First-principles data

compound	symmetry	case	functional	result
L21 TiFe2Sn	-	Co substitutional on Fe, 25% Co	WC	electronic DOS in a window of about ±0.4 eV centered on the Fermi energy 0.528 states/eV per atom; net spin magnetisation per cell 0.802 μB; highest spin magnetic moment among all atomic sites 0.742 μB
B2 CoGa	Pm-3m	(110) surface, 6.1 Å film	PBE	E_vac − E_F 4.79 eV